| compound | space group | case | theory | remark | energy of substitution [eV] |
|---|---|---|---|---|---|
| ordered PtS₀.₄Se₁.₆ | P-3m1, No. 164 | Cl atom occupying a Se lattice site (site 2 of 4), 1 in 32 | rev-vdW-DF2 | doubtful: it includes the strain energy of another functional's geometry | 0.16 |
| Ti₈C₅ | R-3m, No. 166 | F atom occupying a C lattice site (site 3 of 3), 1 in 10 | PBEsol | - | -2.25 |
| alpha-lead fluoride | Pnma, No. 62 | Au atom occupying a Pb lattice site, 1 in 8 | LDA | - | 5.40 |
| Sn₂TaS₅Se | P3m1, No. 156 | Br atom occupying a S lattice site (site 4 of 5), 1 in 20 | SevenNet-l3i5 (machine-learned potential) | doubtful: it includes the strain energy of another functional's geometry | -0.34 |